Computed values

- Mn3NiSi (P213): DFT-r2SCAN magnetization M 0.00 μ_B/atom
- Fe<sub>10</sub>Sn<sub>5</sub>Ta<sub>2</sub>Ti<sub>3</sub> (I4/mmm, no. 139): DFT-r2SCAN volume 14.5 Å^3/atom
- Mo<sub>2</sub>O<sub>7</sub>Zr (P2<sub>1</sub>/c, no. 14): r2SCAN+rVV10 E<sub>f</sub> -2.57 eV atom⁻¹
- orthorhombic Al<sub>6</sub>Mn: PBEsol+DMFT at 600 K with a fixed double counting, paramagnetic theoretical paramagnetic-phase band gap from dynamical mean-field theory 0.0 eV, effective mass enhancement from dynamical mean-field theory 1.25, DMFT-calculated electronic heat capacity coefficient per f.u. 5.8 mJ/(mol K²), largest instantaneous local magnetic moment along one axis from DMFT 1.92 μB, maximum persistent local magnetic moment along one axis in the paramagnetic state (DMFT) 0.28 μB [measured: band gap = 0 eV (metallic, no gap)]